Compound	Symmetry	System	Theory	Lowest optical phonon at the zone centre (negative if imaginary) [cm⁻¹]
RePd2Co	I4/mmm, #139	-	PET-OMat-S (machine-learned potential)	73.38
ordered Hf1.5Zr0.5NTe	P3m1, #156	-	GGA-PBEsol	65.31
Y2S2Te	P-3m1, #164	-	r2SCAN meta-GGA	84.97
Au3NbS2Se2	Cmm2	-	GGA-PBEsol	32.78
TiRhAuSn	F-43m	-	GGA-PBEsol	46.77
AuBe5-type UNi5	-	+1% biaxial strain in the (001) plane	GAM	105.6
TaNbSe	P4mm, #99	-	HSE06+D3(BJ)	42.52
Ta2CrRu	P4/mmm, #123	-	HISS	105.7
cadmium monoxide	Fm-3m, #225	+0.75% uniaxial strain along [001]	GGA-PBEsol	237.1
Ga5AlN3As3	Cm	-	PET-MAD-S 1.6 (machine-learned potential)	63.20
NbMoW5	Cm, #8	-	MACE-MPA-0 (machine-learned potential)	133.6
Hf2Rh3	I4/mmm, #139	-	PET-MAD-S 1.6 (machine-learned potential)	66.12
CsSnH	P2_1/m, #11	-	BEEF-vdW	42.04
Cu3BrI2	Imm2, #44	-	PET-OMat-S (machine-learned potential)	37.22
Mo3GeSi5	I4mm, #107	-	SevenNet-l3i5 (machine-learned potential)	98.96
CdGeZn2O4	P2/m	-	MACE-MPA-0 (machine-learned potential)	-178.4
LiBa2O6Br	Fm-3m, #225	-	MACE-MPA-0 (machine-learned potential)	125.0
C4Cl3CoO4Ge	R3	-	SevenNet-l3i5+D3(BJ) (machine-learned potential)	45.91
MnFe8Pt2Ni	Pmm2	-	PET-OMat-S (machine-learned potential)	69.54
Zr2TiC2	P4/mbm	-	PET-OMAD-S (machine-learned potential)	134.6
Ta5Pd	P4/mmm, #123	-	PET-OMAD-S (machine-learned potential)	69.08
Pr2ZrO2	I4/mmm, #139	-	MACE-MPA-0 (machine-learned potential)	56.46
IrAg2Ni	I4/mmm, #139	-	PET-OMat-S (machine-learned potential)	85.47
ordered RuSi0.75Ge0.25	R3, #146	-	MACE-MPA-0 (machine-learned potential)	118.8
C15 ScNi2	-	-	optPBE-vdW	97.09
V2Si2O7	Fd-3m	-	PET-OMat-S (machine-learned potential)	108.0
TaAg6Sb	P4/mmm	-	MACE-MPA-0 (machine-learned potential)	52.37
ZnTiF6	P-31c	-	DFT-LDA	107.9
HgInPTe	R3m	-	SOGGA	26.38
Ti8Co3Ag	P4/mmm	-	EAM (force field)	53.30
Sc2MnCuPb4	Amm2	-	SevenNet-l3i5 (machine-learned potential)	38.67
VCu7	Fm-3m, #225	-	GGA-PBEsol	104.8